First-principles data

| Crystal | Method | Remark | Log10 of the rate constant in cm³ molecule⁻¹ s⁻¹ (100 °C, high-pressure limit) | Log10 of the rate constant in cm³ molecule⁻¹ s⁻¹ (200 °C, high-pressure limit) | Log10 of the rate constant in cm³ molecule⁻¹ s⁻¹ (300 °C, high-pressure limit) | Log10 of the rate constant in cm³ molecule⁻¹ s⁻¹ (400 °C, high-pressure limit) |
|---|---|---|---|---|---|---|
| V(N(CH3)2)4 + CH3 → V(CH3NCH2)(N(CH3)2)3 + CH4 in the gas phase | transition-state theory with Eckart tunneling on r2SCAN-D4//ωB97X-D3(BJ) | not checked against measurements | -14.2 | -13.9 | -13.7 | -13.5 |